Within r²SCAN, Fe₄N₃ (P4̄3m, #215) is found to have a calculated density of 5.81 g cm⁻³, a cohesive energy (E_coh) of 4.65 eV per atom and a DOS at EF of 0.835 per eV per atom.

Ba2Ir2S5 (P21/m) was studied in r²SCAN, where its calculated density equals 6.30 g cm⁻³, its E_compound − E_competing phases equals 83 meV per atom, its cohesive energy (E_coh) equals 4.96 eV per atom and its DOS at EF equals 0.03 per eV per atom.

Within r²SCAN, RuNb₂O₆ (R3, #146) is found to have a calculated density of 6.05 g cm⁻³, an E_compound − E_competing phases of 116 meV per atom and a cohesive energy (E_coh) of 6.35 eV per atom.

Within r²SCAN, GdIrO3 (I4/mmm) is found to have a calculated density of 9.89 g cm⁻³, an E_compound − E_competing phases of 225 meV per atom, a cohesive energy (E_coh) of 6.02 eV per atom and a DOS at EF of 0.31 per eV per atom.

TiFeAl (Cmcm) was studied in GGA-PBEsol, where its calculated density equals 5.32 g cm⁻³, its E_compound − E_competing phases equals 99 meV per atom and its DOS at EF equals 0.93 per eV per atom.

In₂SnO₄ (P2₁/c, #14) was studied in r²SCAN+rVV10, where its calculated density equals 6.66 g cm⁻³, its E_compound − E_competing phases equals 46 meV per atom and its cohesive energy (E_coh) equals 4.62 eV per atom.

Within r²SCAN, ScPdAs (Pnma, #62) is found to have a calculated density of 7.33 g cm⁻³, an E_compound − E_competing phases of -21 meV per atom, a cohesive energy (E_coh) of 4.88 eV per atom and a DOS at EF of 0.03 per eV per atom.

Within r²SCAN, PtSi₃ (R3̄m, #166) is found to have a calculated density of 6.46 g cm⁻³, an E_compound − E_competing phases of 42 meV per atom, a cohesive energy (E_coh) of 5.22 eV per atom and a DOS at EF of 0.17 per eV per atom.

Na₂NiSc₂O₅ (R3m, #160) was studied in r²SCAN, where its calculated density equals 4.08 g cm⁻³, its E_compound − E_competing phases equals 48 meV per atom and its cohesive energy (E_coh) equals 5.58 eV per atom.

CrGe₃ (Pmma, #51) was studied in r²SCAN, where its calculated density equals 5.48 g cm⁻³, its E_compound − E_competing phases equals 77 meV per atom, its cohesive energy (E_coh) equals 3.71 eV per atom and its DOS at EF equals 0.24 per eV per atom.

Within r²SCAN+rVV10, CdAl2GeAs4 (I-4) is found to have a calculated density of 4.71 g cm⁻³ and a cohesive energy (E_coh) of 3.48 eV per atom.

AgZnBSe3 (I-4) was studied in r²SCAN+rVV10, where its calculated density equals 5.81 g cm⁻³, its E_compound − E_competing phases equals 38 meV per atom and its cohesive energy (E_coh) equals 3.56 eV per atom.